Calculated properties

| compound | symmetry | theory | result |
|---|---|---|---|
| cubic RuLa(210) surface | Pm-3m, #221 | PBE | specific surface energy 0.37 J m⁻² |
| Cs3SrH5 | P4/mmm | r2SCAN | average volume per atom 28.1 Å³ per atom |